rev-vdW-DF2 gives Rh(acac)3* → Rh(acac)2* + acac* on Rh(111) (acac: acetylacetonate) (remark: this method missed its lab check; only an estimate, as no saddle converged) an activation barrier from the adsorbed reactant of 0.82 eV and an energy of the transition state relative to the gas-phase reactant of -1.62 eV. LC-ωPBE-D3(BJ)/SMD//B3LYP-D4 predicts that the oxidation in water of the germanium–hydrogen bond of Ge(GeH3)(OH)2-H, a cluster representing germanium, by H2O2 (oxidation by a one-step mechanism, 1 mol dm⁻³ etchant, 3 explicit water molecules added) (remark: this method missed its lab check; B3LYP-D4 and ωB97M-V disagree, so the saddle may be misplaced; ωB97M-V's barriers for Ge and SiGe are far above those from measured etch rates) has a Gibbs energy barrier at 25 °C (largest rise from the reactants or any minimum reached first) of 188.0 kJ/mol and a log10 of the Eyring rate per bond in s⁻¹ (25 °C, 1 mol/L of etchant) of -20.1. HSE06 on r²SCAN geometries gives an O atom (bonded to 2 In, 1 Ga and 1 Zn; 2.79 Å from the defect) at an O vacancy holding one H (charge -1; as H on metal; the missing O was bonded to 4 In; nearest metals Ga at 1.7 Å, In at 1.7 Å, In at 1.8 Å, In at 3.2 Å and Zn at 3.6 Å) in amorphous indium gallium zinc oxide with an atomic ratio of In:Ga:Zn = 4:1:1 (remark: such values missed their lab check; a learned potential made the glass; it may ionize in a larger cell; metals trap two of the electrons, and in HSE06 such forms are almost never as stable as charge +1) a quadrupole coupling C_Q of ¹⁷O of -1.56 MHz. GGA-PBEsol predicts that rutile-structured TiO2 ((100) film at 0% biaxial strain, space group I212121, the ideal rutile cell's axes) (remark: not checked against measurements; its symmetry isn't settled) has a lattice constant a of 4.593 Å, a lattice constant b of 4.593 Å, a lattice constant c of 2.939 Å and a volume per formula unit of 31.00 Å³. LAK on r²SCAN geometries gives an In atom (neighbours O at 2.06, 2.15, 2.20, 2.22, 2.23 and 2.23 Å; nearest metal Zn at 3.07 Å; 5.24 Å from the defect) at an O vacancy holding one H (charge 0; as H on metal; the missing O was bonded to 2 In and 1 Zn; nearest metals Zn at 1.9 Å, In at 2.2 Å, In at 2.2 Å, In at 3.2 Å and Zn at 3.2 Å) in amorphous InGaZnO4 of low density (5.53 g/cm³) (remark: not checked against measurements; a learned potential made the glass; it may ionize in a larger cell; the isotropic part lacks core polarization; this form is never the stable one in HSE06) an isotropic ¹¹⁵In hyperfine coupling of 37.3 MHz, a principal ¹¹⁵In hyperfine value (smallest in size) of 36.4 MHz, a principal ¹¹⁵In hyperfine value (middle in size) of 36.8 MHz and a principal ¹¹⁵In hyperfine value (largest in size) of 38.7 MHz. PBE0-D3(BJ)//ωB97X-D3(BJ) gives the gas-phase silylation Ir(C2H4)2Cp + SiH4 → Ir(C2H4)2(SiH3) + CpH (remark: not checked against measurements) a transition-state enthalpy at 298 K (relative to the separated reactants, singlet path, step 2 of 2) of 100.9 kJ/mol. HSE06 on r²SCAN geometries predicts that an O atom (bonded to 2 In, 1 Ga and 1 Zn; 3.58 Å from the defect) at interstitial H (charge -1; as a hydroxyl; nearest metals Zn at 2.6 Å, Ga at 2.6 Å, Ga at 2.7 Å, In at 3.3 Å and In at 3.3 Å) in amorphous In-Ga-Zn oxide (In:Ga:Zn = 1:3:2) (remark: such values missed their lab check; a learned potential made the glass; metals trap two of the electrons, and in HSE06 such forms are almost never as stable as charge +1) has a quadrupole coupling C_Q of ¹⁷O of 2.21 MHz. transition-state theory on optB88-vdW//r²SCAN+rVV10 predicts that (cyclopentadienyl)tris(dimethylamido)hafnium adsorbed on amorphous HfO2 surface bearing 6.7 OH groups per nm² (1.19 nm² of surface per supercell) (remark: not checked against measurements; includes a rearrangement of the surface; one patch of a glass that a learned potential made) has a Arrhenius activation energy of molecular desorption (250 °C) of 1.66 eV, a log10 of the rate constant of molecular desorption in s⁻¹ (150 °C) of 3.8, a log10 of the rate constant of molecular desorption in s⁻¹ (250 °C) of 7.6, a log10 of the rate constant of molecular desorption in s⁻¹ (350 °C) of 10.1 and a log10 of the rate constant of molecular desorption in s⁻¹ (450 °C) of 12.0. HISS gives W on Ga's site with added H near the interface of amorphous SiO2 on amorphous InGaZnO4 (6.1 Å into the amorphous InGaZnO4 from interface 1) (remark: one site in one model; the glass itself may hold the carrier; the passivant doesn't stay bonded at the defect; includes a wider rearrangement of the stack; an unsure charge correction; the same calculation in HSE06 missed its lab check) a transition level above valence band of amorphous InGaZnO4 (+4/+3) of 2.80 eV and a transition level above valence band of amorphous InGaZnO4 (+3/+2) of 3.55 eV. transition-state theory on r²SCAN+rVV10 predicts that bis(ethylcyclopentadienyl)ruthenium adsorbed on a full inhibitor layer of diethyl sulfide (bound by Et2S → C4H9S* + ½ H2; 2.7 per nm²), less one molecule per cell, on bare copper(111) (at a gas pressure of 10 Pa, in a 1.48 nm² simulation cell) (remark: not checked against measurements; with estimated vibrations) has a log10 of the equilibrium fractional coverage by the intact molecule, ignoring reactions (250 °C) of -5.0. r2SCAN meta-GGA gives an O atom (bonded to 1 In and 2 Ga at 1.92 to 2.09 Å) in amorphous ternary oxide containing indium and gallium in a mole ratio of 1 to 5 (pristine, quenched model 1) (remark: such values missed their lab check; a learned potential made the glass) a quadrupole coupling C_Q of ¹⁷O of 5.03 MHz and a field-gradient asymmetry η of 0.69. DD-PBE0 on r²SCAN geometries predicts that an extra Mo atom in amorphous SiO2 (charge 0, mean over cells) (remark: not checked against measurements; a learned potential made the glass; an electronic state is unsure) has a barrier to migrate 10 Å from its lowest site of 2.38 eV. r2SCAN meta-GGA gives the N_{O}–F_{O} center in theta-aluminium oxide [C2/m] (energetically preferred configuration in each charge state) (remark: not checked against measurements) a relaxation volume (charge 0) of 4.2 Å³, a slope of the formation energy with tensile biaxial strain in the (001) plane (charge 0) of -94 meV/% and a slope of the formation energy with tensile strain under uniaxial stress along [100] (charge 0) of -24 meV/%. r2SCAN meta-GGA gives an O atom (bonded to 3 Ga and 1 Zn; 3.82 Å from the defect) at interstitial H (charge +1; as a hydroxyl; nearest metals Ga at 2.4 Å, Zn at 2.8 Å, In at 2.8 Å, In at 3.4 Å and In at 3.5 Å) in amorphous indium gallium zinc oxide with an atomic ratio of In:Ga:Zn = 2:3:1 (remark: not checked against measurements; a learned potential made the glass; without the cell's charged background, about 0.2 eV higher per unit of positive charge; with the core hole its sign may differ) an initial-state O 1s binding-energy shift (relative to its element's mean in the defect-free film) of 0.37 eV and an initial-state O 1s binding-energy shift (relative to the same atom without the defect) of 0.21 eV. HISS gives B on Al's site in wurtzite AlN [P63mc] (net spin 1 μB at charge +1 and 0 μB at charge 0) (remark: such values missed their lab check) a vertical emission energy if radiative (electron capture at charge +1) of 3.97 eV and a vertical photoionization energy (hole release from charge +1) of 2.64 eV. harmonic transition-state theory on RPBE//rev-vdW-DF2 gives bond scission in Mo(NH)(CO)4* to give Mo(CO)4* and NH* on a β-Mo2N(001) slab terminated by Mo and N atoms a log10 of the forward rate constant in s⁻¹ (200 °C) of 6.8, a log10 of the forward rate constant in s⁻¹ (300 °C) of 8.0 and a log10 of the forward rate constant in s⁻¹ (400 °C) of 8.8. r²SCAN with half a core hole predicts that an O atom (of a hydroxyl; neighbours In at 2.18 Å (which has 6 O), Zn at 2.20 Å (6 O), In at 2.25 Å (6 O); H at 0.978 Å; 0.98 Å from the defect) at interstitial H (charge +1; as a hydroxyl; nearest metals In at 2.6 Å, Zn at 2.6 Å, In at 2.6 Å, In at 2.6 Å and In at 2.7 Å) in amorphous In-Ga-Zn oxide (In:Ga:Zn = 5:1:3) (remark: such values missed their lab check; a learned potential made the glass) has a shift of the onset of the O K-edge absorption (relative to the same atom without the defect) of 2.35 eV and a shift of the centroid of the O K-edge absorption (relative to the same atom without the defect) of 1.46 eV. GGA-PBEsol gives La-substituted wurtzite GaN (16.7% cation-site substitution) ((0001) film, +2% epitaxial strain, one Ga40La8N48 SQS supercell) (remark: not checked against measurements) an electromechanical coupling kt² of 4.1 %. r²SCAN-D4/SMD//B3LYP-D4 predicts that Ge–N bond cleavage in Ge(OH)3-NHGe(OH)3 (a cluster model of the oxidized germanium nitride surface) by F⁻ in aqueous solution (3 extra explicit H2O, [etchant] = 1 M, associative pathway) (remark: this method missed its lab check; in ωB97M-V/SMD it lies below a neighboring minimum, so is no barrier from that side) has a Gibbs energy of the third transition state relative to the separated reactants (H transfer, 25 °C) of 0.0 kJ/mol. DD-PBE0 on HSE06 geometries gives the V_{Zn}–F_{O} center in wurtzite zinc(II) oxide (charge +1, spin 1, about Cs symmetry, nucleus: O with 3 Zn at 2.00 to 2.02 Å, with the most spin, mean of 2 alike) an isotropic ¹⁷O hyperfine coupling a of -25.5 MHz, an axial ¹⁷O hyperfine coupling b (A∥ = a + 2b) of -61.5 MHz, a quadrupole coupling eQVzz/h of ¹⁷O of -12.9 MHz and a net spin on the atom (in its Voronoi cell) of 0.839 electrons. HSE06 hybrid DFT gives wz-Al0.67Sc0.33N:Mg,Ti with 2.08% Mg and 2.08% Ti as percentages of all cation sites (fully relaxed Al30Sc16TiMgN48 supercell, one special quasi-random structure) a static permittivity perpendicular to c (at fixed strain) of 9.38 and a static permittivity along c (at fixed strain) of 13.25. PBEsol at r²SCAN's lattice gives N_{Si} in diamond cubic elemental silicon [Fd-3m] (defect charge -1, point group C3v) a mean distance from N to 3 Si neighbours (for the defect's N, 64-site cell, one k-point) of 1.841 Å. harmonic transition-state theory on r²SCAN+rVV10//rev-vdW-DF2 gives the CH2C(CH2)CH2O + O → CH2C(CH2)CHO + OH reaction with all species adsorbed on Ru(10-11) (remark: the same calculation in rev-vdW-DF2 missed its lab check on barriers) a log10 of the forward rate constant in s⁻¹ (200 °C, per site at unit coverages) of -4.3, a log10 of the forward rate constant in s⁻¹ (300 °C, per site at unit coverages) of -1.2, a log10 of the forward rate constant in s⁻¹ (400 °C, per site at unit coverages) of 0.9 and a log10 of the backward rate constant in s⁻¹ (300 °C, per site at unit coverages) of -2.3. scalar-relativistic Hartree-Fock predicts that an isolated system of one neutral zirconium atom and one neutral niobium atom (unrestricted formalism, lowest electronic state obtained) (remark: unlike r2SCAN's) has a net number of unpaired spins (0.35 Å apart) of 3 and a net number of unpaired spins (1.6 Å apart) of 3. GGA-PBEsol predicts that SrZrO3 with the perovskite structure ((111)-oriented film under +2% biaxial strain, space group P21/c, pseudocubic axes with a ≤ b ≤ c, single domain, 0 K, constant strain) (remark: not checked against measurements) has a permittivity between fields of ±1 MV/cm (normal to the film) of 38.4, a polarization induced by 1 MV/cm (normal to the film) of 3.31 μC/cm² and an energy density stored at 1 MV/cm (normal to the film) of 1.66 J/cm³. HSE06 hybrid DFT predicts that nitrogen substituting for oxygen in amorphous indium zinc oxide with In:Zn = 2:1 (mean over 3 sites with 3 In around the replaced O) (remark: a learned potential made the glass; not checked against measurements, and a related check on crystals missed; a single hole may be bound too weakly) has a transition level below conduction band (+1/0) of 0.38 eV, a transition level below conduction band (0/-1) of 0.29 eV, a transition level above valence band (+1/0) of 1.52 eV and a transition level above valence band (0/-1) of 1.61 eV. ωB97X-D3(BJ) predicts that gaseous Ag(C2H4)⁻ (singlet, in loosely held pieces, anion of: (ethylene)silver) has a shortest Ag-C distance of 4.124 Å. scalar-relativistic PBE0 predicts that an isolated system of one neutral niobium atom and one neutral technetium atom (collision treated classically, repulsive wall only, lowest state found, as a function of relative translational energy) (remark: not checked against measurements) has a momentum-transfer cross section (at 100 eV) of 4.31 Å², a momentum-transfer cross section (at 300 eV) of 2.95 Å², a momentum-transfer cross section (at 1000 eV) of 1.74 Å² and a momentum-transfer cross section (at 3000 eV) of 0.916 Å². transition-state theory on rev-vdW-DF2//r²SCAN+rVV10 predicts that the reaction OH* + BuPO3H2 → O2P(OH)Bu* + H2O (BuPO3H2 = butylphosphonic acid) on hydroxylated monoclinic ZrO2(-111), with 4.5 bridging OH per nm² (1.33 nm² cell, gas at 10 Pa) (remark: not checked against measurements; an upper limit; with estimated vibrations) has a Arrhenius activation energy of desorption of the gaseous product (250 °C) of 1.21 eV and a log10 of the rate constant of desorption of the gaseous product in s⁻¹ (250 °C) of 4.7. transition-state theory on r²SCAN+rVV10 gives the reaction S-S + HF → S-F + H-S of one molecule with one S-S bond in glassy GeS2 (at one 2.05 Å bond picked for a low transition state and as typical, with the attacked S bonded to 1 S and 1 Ge, and the leaving S to 1 S and 1 Ge at an angle of 100° to the bond) (remark: not checked against measurements; a learned potential made the glass; other bonds change too; the highest of 2 saddles; a higher saddle may lie on the way; no tunnelling or back reaction) a log10 of the prefactor in s⁻¹ (including the zero-point term, 900 °C) of 12.3. r²SCAN+rVV10 predicts that the reaction Si-N + H2O → Si-OH + H-N of one molecule with one Si-N bond in hydrogenated amorphous silicon nitride (SiN:H) with 20% H (modelled as Si44N62H26) (at one 1.74 Å bond picked for a low transition state, with the attacked Si bonded to 4 N, and the leaving N to 1 H and 2 Si at angles of 115° and 124° to the bond, in the product) (remark: the glass is a bond-switching model; the attacked bond doesn't fully break) has a distance from the attacked Si to the leaving N of 1.99 Å, a distance from the attacked Si to the molecule's O of 1.69 Å, a distance from the molecule's O to the transferred H of 2.14 Å and a distance from the leaving N to the transferred H of 1.03 Å. r²SCAN+rVV10 predicts that the reaction Mo(NMe2)4 → Mo(NMe2)3* + NMe2* (Mo(NMe2)4 = tetrakis(dimethylamido)molybdenum) on bare molybdenum(110) (1.12 nm² of surface per supercell) (remark: other bonds change too) has a Bader charge of the reacting N atom at the transition state of -1.15 e.